DFT results

Calculations on Ag₆TeO₆ (No. 148) with r²SCAN yield a mh* (harmonic average over directions) of 1.426 mₑ.

Calculations on Pt₂CoPdNi₄Si₄ (No. 38) with GGA-PBEsol yield a density of electronic states g(E) within roughly 0.4 eV on either side of the Fermi level of 0.356 states/eV per atom.

Calculations on RuCoCuAl (No. 99) ([001]–[110] shear strain: +6.75%) with HSE12s (remark: doubtful: the run may have ended in a false, metastable or unconverged electronic or spin state) yield a density of electronic states g(E) within roughly 0.2 eV on either side of the Fermi level of 0.273 states/eV per atom, a spin polarization around the Fermi energy of -26.95 % and a largest atomic spin magnetic moment of 1.858 μB.

With GGA-PBEsol, we obtain for Sn2TiGe3Se12 (P1) a ΔEf of -0.30 eV per atom.